First-principles data

Task: estimate the r2SCAN result for Na$_3$Tl(NO$_3$)$_4$ (R32, no. 155).
Answer: average electron effective mass 6.20 m_0

Task: estimate the r2SCAN result for Ba$_3$Lu$_2$MoO$_9$ (P$\bar{3}$m1, no. 164).
Answer: average electron effective mass 1.40 m_0

Q: What does r2SCAN give for AlTaO$_4$ (C2/m, no. 12)?
A: The average electron effective mass is 1.40 m_0.

Q: What does r2SCAN give for Al$_8$SiO$_{14}$ (Pmc2$_1$, no. 26)?
A: The average electron effective mass is 0.61 m_0.

Task: estimate the r2SCAN result for Nd$_2$Te$_4$O$_{11}$ (C2/c, no. 15).
Answer: average electron effective mass 2.00 m_0

Task: estimate the r2SCAN result for TlAgTiF$_6$ (P3, no. 143).
Answer: average electron effective mass 15.00 m_0

Task: estimate the r2SCAN result for RbLiCu2(SO4)2(OH)·H2O (Cm).
Answer: average electron effective mass 12.00 m_0

Task: estimate the r2SCAN+rVV10 result for C$_{16}$H$_{14}$O$_5$ (P$\bar{1}$, no. 2).
Answer: average electron effective mass 3.40 m_0